Relaxed structures from a DFT study of interstitial O near the interface of Al2O3 on GaN(0001)

They can include metastable forms and reference structures, such as a clean host or a free molecule. Learned potentials proposed many of the starting structures, and made any amorphous part.

A periodic cell (Al52Ga75H4N75O80), relaxed in r2SCAN:
286
Lattice="11.4785 0 0 -0.4415 11.47 0 -0.3313 -0.3754 23.6772" pbc="T T T"
N 7.861 5.497 0.044
N 0.791 10.09 0.035
N 8.739 2.455 0.108
N 2.525 4.002 0.098
N 10.952 4.789 0.123
N 6.962 8.555 0.149
N 6.536 0.174 0.225
N 0.334 1.689 0.189
N 4.75 6.264 0.151
N 1.684 7.063 0.248
N 3.9 9.365 0.18
N 10.045 7.831 0.29
N 9.15 10.885 0.288
Ga 5.154 1.482 0.665
Ga 2.157 2.19 0.701
Ga 7.354 3.736 0.666
Ga 4.314 4.474 0.746
Ga 2.541 10.625 0.737
Ga 8.297 0.733 0.843
Ga 10.473 3.012 0.758
Ga 1.222 5.246 0.797
Ga 9.576 6.006 0.799
Ga 6.552 6.752 0.761
Ga 3.485 7.572 0.802
Ga 0.342 8.36 0.825
Ga 5.666 9.829 0.811
Ga 10.964 11.338 0.788
Ga 8.684 9.08 0.88
N 5.188 1.453 2.661
N 2.114 2.213 2.673
N 10.504 2.984 2.715
N 7.398 3.739 2.672
N 4.312 4.502 2.712
N 1.23 5.277 2.743
N 6.532 6.798 2.726
N 3.441 7.572 2.748
N 2.543 10.633 2.708
N 10.957 11.387 2.737
N 8.288 0.704 2.773
N 9.615 6.026 2.754
N 0.358 8.342 2.767
N 8.726 9.099 2.807
N 5.651 9.867 2.753
Ga 3.436 0.949 3.333
Ga 0.356 1.712 3.348
Ga 5.643 3.227 3.326
Ga 7.841 5.51 3.35
Ga 6.509 0.196 3.358
Ga 8.729 2.497 3.36
Ga 2.553 3.989 3.351
Ga 10.945 4.76 3.377
Ga 4.767 6.284 3.351
Ga 1.678 7.057 3.386
Ga 10.063 7.814 3.383
Ga 6.956 8.579 3.394
Ga 3.874 9.367 3.357
Ga 0.799 10.125 3.394
Ga 9.18 10.897 3.384
N 6.522 0.2 5.312
N 3.431 0.961 5.296
N 0.355 1.72 5.31
N 8.746 2.49 5.321
N 5.648 3.245 5.292
N 2.549 4.004 5.314
N 10.95 4.768 5.335
N 7.854 5.536 5.306
N 4.767 6.308 5.309
N 1.673 7.062 5.344
N 10.071 7.827 5.342
N 6.97 8.606 5.341
N 3.877 9.374 5.314
N 0.791 10.127 5.348
N 9.188 10.903 5.336
Ga 5.194 1.469 5.942
Ga 7.413 3.758 5.943
Ga 4.321 4.52 5.925
Ga 6.538 6.814 5.946
Ga 3.447 7.588 5.94
Ga 11.392 -0.053 5.969
Ga 8.292 0.703 5.95
Ga 2.112 2.226 5.967
Ga 10.513 2.985 5.971
Ga 1.232 5.274 5.975
Ga 9.615 6.038 5.951
Ga 0.353 8.341 5.977
Ga 8.747 9.115 5.954
Ga 5.642 9.889 5.953
Ga 2.563 10.655 5.952
N -0.074 -0.044 7.927
N 8.299 0.698 7.906
N 5.188 1.48 7.89
N 2.109 2.238 7.933
N 10.525 2.986 7.935
N 7.424 3.768 7.893
N 4.319 4.543 7.875
N 9.615 6.042 7.906
N 6.556 6.841 7.894
N 3.447 7.603 7.896
N 8.769 9.124 7.91
N 5.641 9.905 7.906
N 2.565 10.67 7.904
N 1.227 5.281 7.952
N 0.36 8.346 7.959
Ga 6.52 0.229 8.55
Ga 8.743 2.481 8.534
Ga 5.647 3.264 8.497
Ga 4.788 6.328 8.495
Ga 1.711 7.062 8.531
Ga 10.046 7.81 8.535
Ga 6.986 8.643 8.516
Ga 3.875 9.393 8.543
Ga 0.815 10.163 8.532
Ga 3.437 0.976 8.581
Ga 0.362 1.719 8.622
Ga 2.581 4.011 8.56
Ga 10.915 4.777 8.58
Ga 7.851 5.55 8.557
Ga 9.2 10.913 8.561
N 5.646 3.291 10.417
N 4.803 6.361 10.419
N 6.498 0.274 10.498
N 3.409 0.985 10.536
N 8.746 2.485 10.47
N 2.605 4.034 10.532
N 7.836 5.564 10.518
N 10.07 7.782 10.526
N 7.015 8.698 10.451
N 3.858 9.409 10.489
N 0.832 10.131 10.508
N 9.232 10.922 10.507
N 0.366 1.701 10.62
N 10.89 4.782 10.551
N 1.719 7.064 10.559
Ga 0.364 8.341 10.846
Ga 10.474 2.97 11.144
Ga 7.4 3.752 11.054
Ga 4.4 4.592 11.075
Ga 1.219 5.257 11.062
Ga 6.541 6.899 11.089
Ga 3.518 7.62 11.118
Ga 8.788 9.158 11.111
Ga 5.651 9.948 11.064
Ga 8.288 0.705 11.167
Ga 5.17 1.56 11.165
Ga 2.141 2.271 11.241
Ga 2.57 10.679 11.213
Ga -0.065 -0.115 11.255
Ga 9.552 6.028 11.301
H 8.338 0.628 12.7
O 6.652 7.42 12.845
O 4.843 1.959 12.927
O 7.32 3.398 12.875
O 4.807 4.783 12.907
O 1.026 5.097 12.884
O 3.888 7.481 12.914
O 9.169 9.002 12.929
O 5.351 9.979 12.877
O -0.209 10.839 13.037
O 1.838 2.525 13.093
O 10.359 3.025 13.063
O 9.079 6.139 13.135
O 2.576 10.931 13.089
Al 8.213 7.716 13.704
Al 5.62 3.321 13.752
O 0.271 7.993 13.758
Al 5.324 8.364 13.834
Al 8.706 2.907 13.886
Al 0.442 3.598 13.851
Al 4.182 10.856 13.925
Al 4.067 6.031 13.952
Al 10.604 9.476 14.085
Al 0.881 6.282 14.185
Al 1.58 -0.062 14.287
Al 2.815 2.545 14.613
O 8.6 1.341 14.753
O 2.526 6 14.841
O -0.336 5.107 14.879
O 6.944 8.653 14.876
O 5.466 0.466 15.02
O 0.271 1.049 15.009
O 4.156 3.657 15.021
Al 9.279 5.713 14.965
O 5.124 6.868 15.046
O 4.223 9.401 14.967
O 2.95 0.882 15.249
O 6.622 2.961 15.246
O 8.933 3.989 15.208
O 9.382 7.564 15.152
O 9.414 10.29 15.219
O 0.49 7.615 15.289
O 0.669 10.058 15.31
Al 10.08 0.555 15.384
O 1.357 3.245 15.449
Al 6.97 1.163 15.601
O 7.47 5.882 15.754
Al 7.944 9.64 15.973
Al 6.5 7.319 16.154
Al 7.443 4.174 16.352
Al 4.445 0.837 16.511
Al 0.592 1.955 16.639
Al 2.439 6.406 16.573
O 7.24 11.109 16.56
Al -0.194 4.94 16.668
Al 0.927 9.051 16.716
Al 4.02 9.127 16.662
Al 4.388 3.953 16.771
O 2.553 8.156 16.832
O 10.319 1.295 16.934
O 9.734 5.788 16.968
Al 9.541 7.568 17.034
O 0.842 6.185 17.147
O 7.911 8.298 17.148
O 6.108 1.421 17.219
O 3.803 2.373 17.29
O 5.944 4.467 17.448
O 5.282 8.025 17.357
O 10.74 8.833 17.388
O 3.94 10.736 17.447
O 3.325 5.201 17.497
O -0.146 3.434 17.552
O 8.514 3.776 17.807
Al 7.135 0.376 18.092
O 1.51 1.361 18.08
Al 9.597 2.429 18.061
O 1.518 9.811 18.417
Al 9.058 5.326 18.718
O 8.475 1.182 18.798
Al 3.28 2.31 18.974
O 9.675 7.169 19.001
Al 5.05 7.665 19.078
Al 10.288 9.298 19.063
Al 1.528 -0.063 19.153
O 5.899 10.771 19.238
O 2.101 3.655 19.345
Al 5.885 4.623 19.262
Al 4.083 10.642 19.349
O -0.633 11.001 19.29
Al 0.29 3.428 19.437
Al 2.92 5.299 19.399
O 3.73 8.811 19.428
O 8.689 10.097 19.35
O 10.698 4.916 19.492
O 4.649 6.008 19.509
O 1.691 6.633 19.535
O 3.382 0.589 19.587
O 10.562 2.148 19.571
Al 1.915 8.444 19.618
Al 9.852 0.463 19.687
O 4.78 3.256 19.699
O 7.539 5.187 19.733
Al -0.191 6.641 19.799
Al 7.114 9.663 19.845
O 6.487 8.076 19.939
O 0.086 8.483 20.059
O 1.565 -0.289 21.122
O 0.533 3.596 21.345
O 3.041 5.096 21.322
O 3.972 10.621 21.323
O 9.311 0.604 21.424
O 6.719 2.063 21.356
O 5.811 4.749 21.535
O 2.018 8.658 21.458
O 3.387 2.263 21.565
Al 5.226 2.918 21.564
O 8.957 3.842 21.595
O 10.784 6.312 21.559
O 7.237 9.747 21.623
Al 3.145 0.441 21.664
Al 7.606 5.123 21.657
O 8.017 6.915 21.735
O 4.822 7.646 21.752
O 10.027 9.256 21.758
Al 0.461 9.589 21.751
Al 8.343 2.115 21.889
Al 2.229 3.619 21.891
Al 10.602 4.516 21.909
Al 4.478 5.89 21.95
Al 6.625 8.064 21.882
Al 3.646 9 21.994
Al 9.63 7.519 22.134
Al 8.756 10.459 22.145
H -0.016 1.294 22.844
H 6.24 -0.226 22.88
H 1.344 6.714 22.904
N 3.086 0.506 23.652
N 5.255 2.863 23.653

A periodic cell (Al52Ga75H4N75O80, charge -1, net moment 1 μB), relaxed in r2SCAN:
286
Lattice="11.4785 0 0 -0.4415 11.47 0 -0.3313 -0.3754 23.6772" pbc="T T T"
N 0.796 10.1 0.042
N 8.743 2.459 0.122
N 2.532 4.001 0.103
N 10.96 4.792 0.094
N 7.867 5.502 0.051
N 4.755 6.269 0.148
N 6.541 0.18 0.236
N 0.339 1.694 0.195
N 1.69 7.071 0.245
N 6.969 8.558 0.156
N 3.909 9.374 0.181
N 10.055 7.837 0.282
N 9.154 10.889 0.292
Ga 5.158 1.489 0.679
Ga 2.161 2.194 0.714
Ga 7.359 3.743 0.677
Ga 2.548 10.63 0.743
Ga 10.48 3.026 0.756
Ga 4.317 4.483 0.75
Ga 1.221 5.252 0.784
Ga 9.59 6.009 0.787
Ga 6.555 6.754 0.766
Ga 3.491 7.579 0.8
Ga 0.348 8.368 0.826
Ga 5.671 9.834 0.819
Ga 10.967 11.345 0.796
Ga 8.302 0.736 0.853
Ga 8.692 9.081 0.882
N 5.184 1.463 2.672
N 2.113 2.221 2.684
N 10.504 2.996 2.716
N 7.395 3.75 2.679
N 4.309 4.514 2.716
N 1.228 5.288 2.735
N 9.615 6.037 2.745
N 6.529 6.808 2.731
N 3.439 7.584 2.747
N 2.542 10.643 2.714
N 10.954 11.398 2.743
N 8.287 0.711 2.782
N 0.356 8.354 2.767
N 8.725 9.109 2.809
N 5.648 9.876 2.761
Ga 3.432 0.956 3.349
Ga 5.638 3.239 3.336
Ga 6.506 0.206 3.37
Ga 0.352 1.723 3.359
Ga 8.728 2.508 3.364
Ga 2.548 4.003 3.355
Ga 10.944 4.775 3.379
Ga 7.842 5.523 3.353
Ga 4.762 6.297 3.358
Ga 1.675 7.068 3.388
Ga 10.062 7.823 3.386
Ga 6.955 8.59 3.401
Ga 3.869 9.378 3.371
Ga 0.797 10.136 3.403
Ga 9.179 10.905 3.396
N 6.511 0.214 5.321
N 3.421 0.969 5.312
N 0.346 1.732 5.321
N 8.736 2.505 5.321
N 5.636 3.258 5.299
N 2.537 4.024 5.315
N 10.942 4.788 5.333
N 7.846 5.552 5.308
N 4.754 6.326 5.314
N 1.662 7.081 5.34
N 10.063 7.842 5.338
N 6.96 8.622 5.346
N 3.861 9.392 5.327
N 9.182 10.917 5.346
N 0.783 10.143 5.352
Ga 7.402 3.774 5.948
Ga 4.309 4.537 5.934
Ga 11.388 -0.043 5.991
Ga 8.282 0.719 5.958
Ga 5.182 1.482 5.959
Ga 2.106 2.245 5.973
Ga 10.503 3.007 5.971
Ga 1.223 5.299 5.989
Ga 9.608 6.059 5.964
Ga 6.527 6.828 5.952
Ga 3.428 7.603 5.959
Ga 0.342 8.358 5.991
Ga 8.741 9.124 5.968
Ga 5.628 9.902 5.966
Ga 2.543 10.665 5.987
N 8.278 0.719 7.91
N 5.167 1.494 7.907
N 2.103 2.265 7.932
N 10.507 3.017 7.927
N 7.406 3.785 7.893
N 4.305 4.561 7.878
N 9.602 6.069 7.91
N 6.535 6.856 7.894
N 3.419 7.623 7.906
N 0.34 8.37 7.949
N 8.757 9.137 7.912
N 5.62 9.922 7.915
N 2.528 10.68 7.946
N -0.08 -0.032 7.953
N 1.212 5.317 7.956
Ga 8.73 2.505 8.535
Ga 5.63 3.284 8.509
Ga 4.761 6.35 8.501
Ga 6.974 8.658 8.52
Ga 6.5 0.243 8.566
Ga 3.412 0.992 8.605
Ga 0.35 1.757 8.599
Ga 2.561 4.046 8.57
Ga 10.906 4.811 8.589
Ga 7.84 5.571 8.558
Ga 1.671 7.109 8.594
Ga 10.052 7.835 8.589
Ga 3.855 9.404 8.569
Ga 0.779 10.143 8.61
Ga 9.177 10.925 8.558
N 5.629 3.308 10.428
N 4.773 6.379 10.419
N 6.99 8.709 10.443
N 6.476 0.283 10.518
N 8.734 2.511 10.468
N 2.585 4.07 10.532
N 7.815 5.577 10.512
N 10.053 7.806 10.525
N 3.838 9.421 10.515
N 9.205 10.947 10.499
N 3.379 1.003 10.564
N 0.355 1.772 10.575
N 10.882 4.822 10.555
N 1.683 7.115 10.559
N 0.79 10.1 10.614
Ga 10.463 3.022 11.135
Ga 7.387 3.774 11.064
Ga 4.378 4.614 11.086
Ga 1.213 5.322 11.087
Ga 6.514 6.91 11.066
Ga 3.471 7.622 11.141
Ga 8.774 9.164 11.128
Ga 5.637 9.944 11.075
Ga -0.091 -0.026 11.154
Ga 8.273 0.729 11.16
Ga 5.147 1.577 11.182
Ga 2.12 2.318 11.248
Ga 2.544 10.687 11.242
Ga 9.532 6.074 11.293
Ga 0.3 8.301 11.268
H 8.35 0.681 12.691
O 6.586 7.361 12.835
O 4.841 1.986 12.94
O 7.33 3.404 12.887
O 4.772 4.788 12.917
O 1.043 5.24 12.908
O 3.833 7.447 12.942
O 9.043 9.011 12.921
O 5.369 9.913 12.895
O -0.052 11.135 12.937
O 1.838 2.651 13.086
O 10.381 3.081 13.053
O 9.029 6.122 13.132
O 0.224 7.987 13.113
O 2.623 10.899 13.126
Al 5.619 3.345 13.748
Al 8.151 7.704 13.65
Al 0.448 3.767 13.826
Al 5.295 8.282 13.84
Al 8.739 2.884 13.871
Al 4.218 10.769 13.94
Al 3.977 5.991 14.002
Al 0.817 6.581 14.168
Al 1.652 -0.092 14.316
Al 10.768 8.867 14.51
Al 2.776 2.592 14.614
O 8.616 1.298 14.732
O 0.256 0.96 14.941
O -0.34 5.203 14.861
Al 9.28 5.699 14.943
O 2.43 6.074 14.894
O 6.927 8.585 14.881
O 5.455 0.43 15.007
O 4.114 3.716 15.029
O 4.214 9.335 14.993
O 5.104 6.802 15.062
O 9.414 7.584 15.102
O 6.604 2.944 15.249
O 8.959 3.955 15.207
O 9.509 10.15 15.241
Al 10.083 0.428 15.346
O 2.927 0.936 15.269
O 0.761 10.007 15.301
O 1.275 3.245 15.446
O 0.367 7.661 15.535
Al 6.975 1.129 15.565
O 7.494 5.858 15.713
Al 7.985 9.557 15.943
Al 6.493 7.268 16.152
Al 7.464 4.152 16.34
Al 4.448 0.826 16.504
O 7.274 11.047 16.507
Al 0.566 1.92 16.608
Al -0.195 4.891 16.631
Al 2.322 6.356 16.64
Al 0.925 8.954 16.725
Al 4.006 9.072 16.69
Al 4.405 3.972 16.773
O 10.326 1.226 16.882
O 2.555 8.089 16.948
O 9.736 5.762 16.953
Al 9.588 7.534 17.105
O 7.938 8.226 17.135
O 6.134 1.366 17.192
O 3.846 2.377 17.297
O 5.971 4.475 17.444
O 0.868 5.915 17.439
O 5.301 8.001 17.37
O 10.714 8.872 17.449
O 3.937 10.712 17.436
O -0.214 3.376 17.536
O 3.365 5.21 17.512
O 8.516 3.74 17.804
Al 7.171 0.313 18.042
O 1.494 1.335 18.034
Al 9.622 2.391 18.015
O 1.527 9.808 18.448
Al 9.078 5.277 18.723
O 8.494 1.141 18.755
Al 3.341 2.323 18.986
O 9.701 7.096 19.001
Al 1.542 -0.056 19.142
Al 5.064 7.654 19.089
Al 10.317 9.334 19.108
O 5.913 10.75 19.216
O 2.119 3.629 19.335
Al 5.907 4.622 19.259
Al 4.092 10.641 19.337
O -0.619 11.019 19.343
Al 0.304 3.391 19.412
Al 2.924 5.292 19.39
O 8.699 10.086 19.377
O 4.669 5.997 19.537
O 3.756 8.813 19.453
O 3.393 0.595 19.57
O 10.558 2.127 19.559
O 10.69 4.854 19.563
O 1.745 6.646 19.627
Al 1.934 8.45 19.637
Al 9.849 0.465 19.7
O 4.819 3.249 19.706
O 7.556 5.169 19.739
Al -0.147 6.602 19.772
Al 7.12 9.655 19.858
O 6.503 8.066 19.95
O 0.093 8.464 20.069
O 1.584 -0.272 21.136
O 0.553 3.55 21.343
O 3.063 5.063 21.324
O 3.992 10.637 21.323
O 9.303 0.606 21.432
O 6.721 2.044 21.377
O 2.031 8.689 21.473
O 3.413 2.256 21.568
Al 5.241 2.92 21.58
O 8.955 3.83 21.605
O 5.828 4.744 21.553
O 10.812 6.31 21.553
O 7.237 9.746 21.634
Al 3.161 0.443 21.675
Al 7.619 5.12 21.663
O 8.035 6.913 21.739
Al 10.618 4.506 21.849
O 4.832 7.647 21.762
O 10.037 9.265 21.758
Al 0.475 9.605 21.758
Al 8.344 2.114 21.906
Al 2.24 3.601 21.896
Al 4.487 5.886 21.939
Al 6.637 8.058 21.891
Al 3.665 9.012 21.992
Al 9.658 7.515 22.121
Al 8.758 10.459 22.15
H -0.003 1.302 22.85
H 6.242 -0.215 22.891
H 1.345 6.725 22.901
N 3.093 0.513 23.664
N 5.261 2.868 23.666

A periodic cell (Al52Ga75H4N75O80, charge -1, net moment 1 μB), relaxed in r2SCAN:
286
Lattice="11.4785 0 0 -0.4415 11.47 0 -0.3313 -0.3754 23.6772" pbc="T T T"
N 0.778 10.119 0.04
N 8.732 2.49 0.119
N 2.516 4.035 0.074
N 10.941 4.817 0.121
N 7.857 5.53 0.053
N 6.529 0.202 0.236
N 0.327 1.717 0.192
N 4.739 6.299 0.178
N 1.674 7.092 0.25
N 6.956 8.583 0.154
N 3.895 9.399 0.189
N 10.033 7.862 0.295
N 9.142 10.919 0.291
Ga 5.15 1.513 0.677
Ga 2.149 2.227 0.699
Ga 7.347 3.771 0.68
Ga 4.301 4.5 0.749
Ga 2.534 10.658 0.739
Ga 10.468 3.04 0.767
Ga 1.214 5.27 0.793
Ga 9.569 6.032 0.807
Ga 6.547 6.778 0.774
Ga 3.472 7.605 0.814
Ga 0.332 8.385 0.829
Ga 5.66 9.855 0.824
Ga 10.955 11.367 0.797
Ga 8.29 0.764 0.852
Ga 8.675 9.111 0.887
N 5.178 1.461 2.668
N 2.105 2.223 2.672
N 10.498 2.993 2.72
N 7.391 3.749 2.68
N 4.299 4.509 2.714
N 1.221 5.283 2.739
N 6.525 6.805 2.735
N 2.533 10.643 2.706
N 10.949 11.396 2.739
N 8.282 0.713 2.78
N 9.609 6.034 2.758
N 3.429 7.582 2.753
N 0.348 8.349 2.767
N 8.719 9.109 2.809
N 5.643 9.873 2.762
Ga 3.424 0.955 3.341
Ga 5.634 3.235 3.332
Ga 6.502 0.203 3.365
Ga 0.348 1.718 3.359
Ga 8.724 2.506 3.37
Ga 2.542 3.996 3.359
Ga 10.939 4.768 3.389
Ga 7.836 5.517 3.363
Ga 4.755 6.291 3.356
Ga 1.667 7.061 3.393
Ga 10.055 7.82 3.391
Ga 6.951 8.584 3.402
Ga 3.861 9.375 3.366
Ga 0.789 10.13 3.4
Ga 9.176 10.902 3.394
N 6.516 0.185 5.313
N 3.417 0.943 5.3
N 0.344 1.702 5.316
N 8.742 2.48 5.324
N 5.641 3.231 5.292
N 2.535 3.991 5.318
N 10.942 4.756 5.342
N 7.848 5.521 5.314
N 4.755 6.294 5.309
N 1.66 7.047 5.342
N 10.061 7.811 5.34
N 6.965 8.588 5.342
N 3.859 9.359 5.316
N 0.78 10.112 5.343
N 9.187 10.886 5.338
Ga 8.293 0.687 5.948
Ga 5.182 1.452 5.941
Ga 4.31 4.503 5.928
Ga 5.629 9.866 5.945
Ga 11.39 -0.075 5.993
Ga 2.099 2.21 5.978
Ga 10.509 2.971 5.986
Ga 7.405 3.741 5.955
Ga 1.222 5.265 5.996
Ga 9.61 6.027 5.971
Ga 6.527 6.795 5.951
Ga 3.43 7.568 5.955
Ga 0.343 8.326 5.99
Ga 8.744 9.097 5.969
Ga 2.542 10.632 5.971
N -0.07 -0.091 7.946
N 8.306 0.664 7.89
N 5.175 1.44 7.883
N 2.093 2.202 7.936
N 10.524 2.954 7.945
N 7.416 3.731 7.903
N 4.309 4.5 7.869
N 9.61 6.013 7.92
N 6.539 6.799 7.892
N 3.427 7.559 7.901
N 0.346 8.311 7.94
N 8.765 9.087 7.914
N 5.628 9.858 7.883
N 2.533 10.62 7.915
N 1.217 5.255 7.965
Ga 6.526 0.177 8.505
Ga 8.744 2.441 8.54
Ga 5.632 3.225 8.501
Ga 4.769 6.282 8.502
Ga 6.979 8.602 8.506
Ga 3.861 9.35 8.539
Ga 3.416 0.926 8.571
Ga 0.349 1.67 8.645
Ga 2.572 3.976 8.564
Ga 10.908 4.746 8.602
Ga 7.844 5.52 8.563
Ga 1.675 7.051 8.582
Ga 10.061 7.784 8.583
Ga 0.789 10.084 8.613
Ga 9.199 10.875 8.573
N 6.525 0.19 10.423
N 5.633 3.222 10.424
N 4.785 6.281 10.421
N 6.995 8.637 10.43
N 3.395 0.917 10.517
N 8.753 2.429 10.47
N 2.602 3.971 10.525
N 7.818 5.516 10.522
N 10.06 7.747 10.529
N 3.849 9.349 10.475
N 9.229 10.875 10.513
N 0.348 1.637 10.644
N 10.883 4.741 10.581
N 1.69 7.026 10.557
N 0.799 10.023 10.571
Ga 7.401 3.694 11.031
Ga 1.234 5.219 11.042
Ga 5.641 9.891 11.039
Ga 5.194 1.439 11.063
Ga 4.393 4.524 11.123
Ga 6.509 6.85 11.083
Ga 3.489 7.555 11.097
Ga 8.769 9.104 11.087
Ga 8.281 0.644 11.167
Ga 2.128 2.206 11.224
Ga 10.469 2.925 11.18
Ga 0.328 8.245 11.233
Ga 2.54 10.602 11.208
Ga 9.531 6.021 11.289
Ga -0.509 11.269 11.311
H 8.273 0.543 12.694
O 7.343 3.322 12.832
O 6.572 7.402 12.829
O 5.332 9.979 12.84
O 5.067 1.547 12.876
O 1.138 5.1 12.889
O 3.89 7.397 12.874
O 9.051 8.993 12.919
O 4.767 4.602 12.971
O 1.847 2.498 13.068
O 10.385 3.051 13.107
O 9.028 6.169 13.141
O 0.16 7.911 13.117
O -0.26 10.737 13.111
O 2.551 10.865 13.07
Al 5.652 3.073 13.686
Al 8.108 7.711 13.663
Al 0.488 3.665 13.819
Al 5.223 8.382 13.8
Al 4.227 11.031 13.844
Al 0.804 6.491 13.946
Al 8.682 2.924 13.958
Al 3.983 5.994 14.027
Al 10.544 9.225 14.073
Al 1.146 11.116 14.333
Al 2.713 2.342 14.62
O 8.683 1.299 14.724
O 2.31 6.635 14.806
O -0.275 5.307 14.858
Al 9.338 5.786 14.921
O 6.97 8.668 14.853
O 4.201 9.49 14.916
O 4.371 2.856 15.007
O 5.085 6.948 15.039
O 5.575 0.435 15.077
O 9.666 7.654 15.115
O 2.975 0.677 15.244
O 0.411 0.758 15.232
O 6.834 2.954 15.152
O 9.029 4.067 15.217
O 3.469 4.703 15.18
O 0.685 9.612 15.241
O 9.425 10.25 15.237
Al 10.144 0.5 15.382
O 1.264 3.131 15.395
Al 7.06 1.167 15.613
O 7.519 5.979 15.64
Al 7.935 9.676 15.967
Al 6.479 7.365 16.11
Al 7.45 4.256 16.274
Al 4.481 0.97 16.459
Al 2.368 6.572 16.572
Al 4.041 9.246 16.613
O 7.261 11.138 16.616
Al 0.553 1.979 16.679
Al 4.211 4.059 16.665
Al -0.191 5.103 16.666
O 10.264 1.461 16.859
O 2.563 8.301 16.944
Al 0.962 9.184 16.926
O 9.699 5.873 16.991
Al 9.62 7.659 17.03
O 0.708 6.507 17.05
O 7.961 8.3 17.093
O 6.133 1.534 17.203
O 3.724 2.461 17.333
O 5.856 4.549 17.298
O 5.303 8.131 17.338
O -0.074 3.582 17.539
O 10.753 8.961 17.469
O 3.959 10.836 17.452
O 3.175 5.333 17.573
O 8.459 3.865 17.786
Al 9.524 2.507 18.046
Al 7.092 0.446 18.102
O 1.412 1.441 18.164
O 1.536 9.938 18.52
Al 9.035 5.408 18.71
O 8.446 1.247 18.795
Al 3.324 2.401 19.037
O 9.681 7.274 19.036
Al 5.049 7.733 19.049
Al 5.867 4.682 19.124
Al 1.486 0.045 19.248
Al 10.23 9.339 19.151
Al 4.044 10.709 19.331
O 5.862 10.866 19.272
Al 0.287 3.488 19.403
O 2.116 3.716 19.431
Al 2.905 5.391 19.412
O 8.641 10.17 19.375
O -0.671 11.056 19.363
O 10.515 2.239 19.532
O 10.676 4.993 19.49
O 4.666 6.065 19.475
O 1.655 6.702 19.548
O 3.731 8.864 19.461
O 3.363 0.668 19.621
Al 9.818 0.542 19.694
O 4.829 3.323 19.696
O 7.493 5.25 19.7
Al 1.925 8.504 19.667
Al -0.203 6.709 19.826
O 6.47 8.155 19.94
Al 7.065 9.755 19.879
O 0.094 8.558 20.103
O 1.553 -0.216 21.17
O 0.504 3.639 21.338
O 3.032 5.186 21.332
O 3.961 10.678 21.336
O 9.297 0.665 21.433
O 6.714 2.106 21.369
O 2.021 8.716 21.489
O 3.407 2.334 21.559
Al 5.241 2.991 21.572
O 8.932 3.897 21.587
O 5.796 4.803 21.598
Al 7.575 5.168 21.649
O 10.772 6.36 21.575
Al 3.156 0.504 21.68
O 8 6.955 21.727
O 7.206 9.806 21.652
Al 2.217 3.682 21.849
O 4.818 7.688 21.767
O 9.994 9.297 21.75
Al 0.453 9.638 21.766
Al 8.331 2.169 21.906
Al 10.583 4.559 21.907
Al 6.612 8.108 21.885
Al 4.474 5.94 21.986
Al 3.654 9.055 22.003
Al 9.609 7.559 22.145
Al 8.737 10.512 22.149
H -0.023 1.321 22.847
H 6.231 -0.2 22.892
H 1.34 6.743 22.906
N 3.083 0.546 23.658
N 5.253 2.894 23.668
